DFT results

1. Sn3Se2I2 in C2/m: PET-OMAD-S (machine-learned potential) (remark: doubtful: it relaxed to a cell whose proportions differ from the given one's by over 8%) E_f -0.52 eV/atom
2. AsSCl in P3m1, trigonal: r²SCAN+D3(BJ) E_f -0.43 eV/atom